| formula | symmetry | case | theory | remark | energy of formation [eV] |
|---|---|---|---|---|---|
| Hf6MnSn2 | P-62m | neutral Sn vacancy, 27-atom cell, from the pure elements | HSE06 | doubtful: it includes the strain energy of another functional's geometry | 3.6 |
| W₃NbS₇Se | #156 | neutral vacancy on the S sublattice (V_S) (site 3 of 7), 36-atom supercell, referenced to the pure elements | PET-OMAD-S (machine-learned potential) | doubtful: it includes the strain energy of another functional's geometry | 3.5 |
| AgIrRu₆ | #123 | neutral vacancy on the Ir sublattice (V_Ir), 32-atom supercell, referenced to the pure elements | BLYP | doubtful: it includes the strain energy of another functional's geometry | 2.0 |
| Zn₅MgS₅Se | #160 | neutral Zn interstitial (Znᵢ), 36-atom supercell, referenced to the pure elements | AM05 | doubtful: it includes the strain energy of another functional's geometry | 2.4 |
| tetragonal GeP | I4mm | neutral Ge vacancy, 32-atom cell, Ge-rich | PET-OMat-S (machine-learned potential) | - | 1.2 |
| GaIn₅P₃As₃ | #8 | neutral vacancy on the In sublattice (V_In) (site 4 of 5), 36-atom supercell, referenced to the pure elements | r²SCAN | doubtful | 4.5 |
| In₂NP | #156 | neutral vacancy on the N sublattice (V_N) (site 3 of 3), 36-atom supercell, referenced to the pure elements | GGA-PBEsol | - | 0.5 |
| Pd₂RuSc₃ | #123 | neutral Sc on the Ru site (Sc_Ru), 24-atom supercell, referenced to the pure elements | MS0 | doubtful: it includes the strain energy of another functional's geometry | 2.7 |
| Y₅La₃S₈ | #166 | neutral vacancy on the Y sublattice (V_Y) (site 2 of 3), 32-atom supercell, referenced to the pure elements | PET-OMAD-S (machine-learned potential) | - | 1.5 |
| MoW₃Se₃Te₅ | #8 | neutral vacancy on the Te sublattice (V_Te) (site 2 of 5), 24-atom supercell, referenced to the pure elements | PET-OMAD-S (machine-learned potential) | doubtful: it includes the strain energy of another functional's geometry | 2.6 |
| Cu₃RhMg₄ | #123 | neutral vacancy on the Cu sublattice (V_Cu) (site 1 of 3), 32-atom supercell, referenced to the pure elements | HSE06 | doubtful: it includes the strain energy of another functional's geometry | 0.5 |
| Sn₃Al₂Ba₃ | #11 | neutral Sn on the Al site (Sn_Al), 32-atom supercell, referenced to the pure elements | HSE06 | doubtful: it includes the strain energy of another functional's geometry | 0.1 |
| MnK₄Br₆ | #167 | neutral vacancy on the Mn sublattice (V_Mn), 44-atom supercell, referenced to the pure elements | GGA-PBEsol | - | 2.0 |
| Na4LiI5 | R-3m | neutral I vacancy (site 3 of 3), 30-atom cell, from the pure elements | HSE06 | - | 3.7 |
| SnSr₂S₃Se | #40 | neutral Sn on the Sr site (Sn_Sr) (7-fold site), 28-atom supercell, referenced to the pure elements | PET-OMat-S (machine-learned potential) | - | 3.6 |
| Si₂CGe | #26 | neutral vacancy on the Ge sublattice (V_Ge) (site 2 of 2), 32-atom supercell, referenced to the pure elements | LDA | doubtful: it includes the strain energy of another functional's geometry | 0.7 |
| Sc4Pd2AgIn | R-3m | neutral Pd vacancy, 32-atom cell, from the pure elements | MACE-MPA-0 (machine-learned potential) | - | 2.4 |
| cubic Laves phase Os₂Th | - | neutral vacancy on the Th sublattice (V_Th), in the osmium-rich limit, using a cell of 24 atoms | HSE06 | doubtful: it includes the strain energy of another functional's geometry | 2.9 |
| CuCoCaGe₂ | #119 | neutral Ge on the Co site (Ge_Co), 25-atom supercell, referenced to the pure elements | HSE06 | doubtful: it includes the strain energy of another functional's geometry | 0.4 |
| Fe₃Tl₂S₄ | #12 | neutral Fe on the Tl site (Fe_Tl), 36-atom supercell, referenced to the pure elements | LDA | doubtful: it includes the strain energy of another functional's geometry | 8.8 |
| Ruddlesden–Popper antiperovskite Li₇O₂Br₃ | - | neutral vacancy on the Br sublattice (V_Br) (12-fold site), 24-atom supercell, referenced to the pure elements | r²SCAN | - | 4.3 |
| Na₂HOBr | #11 | neutral vacancy on the Br sublattice (V_Br), 30-atom supercell, referenced to the pure elements | GGA-PBEsol | - | 4.0 |
| BiAgLi₂Cl₆ | #146 | neutral Li interstitial (Liᵢ), 30-atom supercell, referenced to the pure elements | LDA | doubtful: it includes the strain energy of another functional's geometry | -1.0 |
| BiIr₂Ca₅ | #69 | neutral vacancy on the Ir sublattice (V_Ir), 32-atom supercell, referenced to the pure elements | N12 | doubtful: it includes the strain energy of another functional's geometry | 0.6 |